DFT results

Crystal & Symmetry & System & Theory & Lowest optical phonon at the zone centre (negative if imaginary) [cm⁻¹] \\
\hline
GaAlB2Sb4 & Pmm2, no. 25 & +3% biaxial strain parallel to (001) & PET-OMat-S (machine-learned potential) & 65.54 \\
A15 Nb3Rh & - & - & r2SCAN & 109.8 \\